Computed values

Calculations on a neutral Co vacancy defect (VCo) in FeSi-type cobalt monosilicide (32-atom cell, Si-rich) with PBE (remark: doubtful: it includes the strain energy of another functional's geometry) yield an energy of formation of 0.25 eV.
With PBEsol+D3, we obtain for Si substituting for Ga in In2GaAlSb4 (space group P-4m2) (1 in 4) (remark: doubtful: it includes the strain energy of another functional's geometry) a substitution energy of 1.13 eV.
With MACE-MPA-0 (machine-learned potential), we obtain for Ti2CoAl3 (space group P4mm) a volume of 14.8 Å³ per atom.
Calculations on SiGe5N8 (space group Pm) with revPBE+D3(BJ) yield a formation enthalpy of -0.24 eV/atom.
Calculations on platinum nickel silicide (PtNiSi2) (space group Pmn2_1) (under -3.6% of biaxial strain in the (010) plane (on the ordered crystal's own axes)) with r2SCAN yield a density of states N(E) averaged over approximately E_F ± 0.4 eV of 0.271 states/eV per atom.
With GFN1-xTB (tight binding), we obtain for Ge5Si7 (space group R3) an elastic stiffness coefficient c13 of 42.13 GPa, an elastic stiffness coefficient c33 of 152.4 GPa and an elastic stiffness coefficient c44 of 30.24 GPa.
Calculations on the (110) surface of TiCoCuAl (space group P4mm) (9.9 Å film) with PBEsol yield a vacuum work function of 4.33 eV.
With PBEsol, we obtain for the (1 1 0) surface plane of sphalerite (zinc sulfide) (7.6 Å film) a nearest-neighbor distance averaged over all atoms of 2.266 angstrom, a film thickness t from the outermost nuclear positions of 6.000 angstrom and a shortest interatomic distance of 2.250 angstrom.
With PBE, we obtain for Hf substituting for Y (HfY) (site 3 of 3) in yttrium scandium oxide (Y3ScO6) (space group R3) (1 in 9) a highest spin moment of any atom of 0.193 Bohr magnetons.
Calculations on TiZr3S8 (space group R-3m) with PBEsol yield a formation enthalpy of -1.51 eV/atom.
With PET-OMAD-S (machine-learned potential), we obtain for ordered AlP0.4As0.6 (space group Cm) a volume of 21.9 Å³ per atom.
With PET-OMat-S (machine-learned potential), we obtain for FeCo2NiB2 (space group Fmm2) a lowest zone-center optical phonon frequency (negative if imaginary) of 133.6 cm⁻¹.
With LDA, we obtain for the (11-20) surface of ZrTiN2 (space group R-3m) (9.3 Å film) (remark: doubtful) a density of states N(E) averaged over approximately E_F ± 0.2 eV of 0.345 states/eV per atom.
Calculations on Sb substituting for Ge (SbGe) in Ge2SiN4 (space group I-42d) (1 in 8) with SevenNet-l3i5 (machine-learned potential) yield a substitution energy of 2.49 eV.
With LDA, we obtain for the (010) surface of InGaAsSb (space group Pmm2) (11.0 Å film) an ionization potential of 4.61 eV.
Calculations on the (0 1 0) surface plane of palladium nickel silicide (PdNiSi2) (space group Pmc2_1) (5.8 Å film) with LDA (remark: doubtful: it includes the strain energy of another functional's geometry) yield a surface energy per unit area of 2.26 J/m².